DFT results

Mg2GeSe4 (space group Pnma) by r2SCAN meta-GGA => ε_inf 5.98, ionic part of the relative permittivity 4.59, refractive index n 2.45, optical anisotropy Δn 0.200, normal-incidence reflectivity from ε∞ 0.176, electronic polarisability 25.1 Å³ per formula unit